First-principles data

Within optB88-vdW//r²SCAN+rVV10, the reaction O-H* + Hf(MeCp)2Me2 → O-Hf(MeCp)Me2* + MeCpH (Hf(MeCp)2Me2 = dimethylbis(methylcyclopentadienyl)hafnium) at a full inhibitor layer of acetylacetone (enol) (bound by Hacac + OH* → C5H7O2* + H2O; 3.3 per nm²) on amorphous HfO$_2$ surface with an OH density of 6.7 nm⁻² (surface cell area 1.19 nm²) (remark: not checked against measurements; from a constrained structure, not a true saddle; one patch of a glass that a learned potential made) is found to have an apparent activation energy relative to the separated reactants of 3.87 eV, a barrier height measured from the adsorbed state of 4.83 eV and a transition-state destabilization by the inhibitor (positive if raised), inhibited minus uninhibited surface at their respective best sites of 4.08 eV. The reaction AlEt3 → AlEt2* + Et* (AlEt3 = triethylaluminium) at a full inhibitor layer of butanethiol (bound by BuSH → C4H9S* + ½ H2; 5.7 per nm²), less one molecule per cell, on bare (0001) face of ruthenium (surface cell area 1.57 nm²) was studied in optB88-vdW//r²SCAN+rVV10 (remark: not checked against measurements), where its reaction energy with the products still adsorbed, referenced to the separated reactants equals -0.37 eV. Within r²SCAN+rVV10, the reaction TaCl5 → TaCl4* + Cl* at a full inhibitor layer of butanethiol (bound by BuSH → C4H9S* + ½ H2; 6.1 per nm²), less one molecule per cell, on bare (110) face of tungsten (surface cell area 1.48 nm²) (remark: the inhibitors move aside, over an unknown barrier; the reference layer relaxed to a lower form) is found to have a q$_{Bader}$ of the reacting W atom at the transition state of 0.24 e, a q$_{Bader}$ of the reacting Ta atom at the transition state of 1.72 e and a q$_{Bader}$ of the reacting Cl atom at the transition state of -0.63 e. The reaction OMe* + MoOCl4 → MoOCl4(OMe)* (bound by one of its O in the place of that OMe) on low-cristobalite SiO$_2$(101) carrying 4.9 surface-bound OCH$_3$ species per nm² (1.63 nm² supercell, gas pressure 10 Pa) was studied in transition-state theory on r²SCAN+rVV10 (remark: this method missed its lab check on sticking probabilities; an unconfirmed saddle; the product can fall back, so it assumes a further step that takes 1 s; with estimated vibrations), where its log10 of net reaction events per site per second at 150 °C, disregarding competing reactions equals -9.0, its log10 of net reaction events per site per second at 250 °C, disregarding competing reactions equals -9.9, its log10 of net reaction events per site per second at 350 °C, disregarding competing reactions equals -10.7 and its log10 of net reaction events per site per second at 450 °C, disregarding competing reactions equals -11.2. Within transition-state theory on optB88-vdW//r²SCAN+rVV10, (ethylcyclopentadienyl)(pyrrolyl)ruthenium adsorbed on a full inhibitor layer of butanethiol (bound by BuSH → C4H9S* + ½ H2; 5.6 per nm²), less one molecule per cell, on pristine TiN(100) (surface cell area 1.78 nm²) (remark: not checked against measurements; the reference layer relaxed to a lower form; with estimated vibrations) is found to have a log10 k$_{des}$ (k$_{des}$ in s⁻¹) for desorption of the intact molecule at 150 °C of 10.7, a log10 k$_{des}$ (k$_{des}$ in s⁻¹) for desorption of the intact molecule at 250 °C of 12.1 and a log10 k$_{des}$ (k$_{des}$ in s⁻¹) for desorption of the intact molecule at 350 °C of 13.0. RuO4 adsorbed on a full inhibitor layer of thiophene (bound by thiophene → C4H3S* + ½ H2; 4.7 per nm²), less one molecule per cell, on bare (111) face of copper (1.48 nm² supercell, gas pressure 10 Pa) was studied in transition-state theory on optB88-vdW//r²SCAN+rVV10 (remark: not checked against measurements; with estimated vibrations), where its log10(equilibrium coverage) of the molecularly adsorbed species at 250 °C, as a fraction of sites and with reactions neglected equals 0.0.